Simulation summary

Task: estimate the MACE-MPA-0 (machine-learned potential) result for Ge6SSe3Te2 (Cm, #8) (remark: without LO-TO splitting).
Answer: highest zone-center phonon frequency 226 cm⁻¹

Task: estimate the SevenNet-0 (machine-learned potential) result for CoPt3Al6 (P3m1, #156) (remark: without LO-TO splitting).
Answer: highest zone-center phonon frequency 322 cm⁻¹

Task: estimate the PBE+D3(BJ) result for In4Se3S (P3m1, #156) (remark: without LO-TO splitting).
Answer: highest zone-center phonon frequency 260 cm⁻¹

Task: estimate the MACE-MPA-0 (machine-learned potential) result for C15 YIr2 (Fd-3m) (-1.5% biaxial strain in the (001) plane, other dimensions held) (remark: without LO-TO splitting).
Answer: highest zone-center phonon frequency 238 cm⁻¹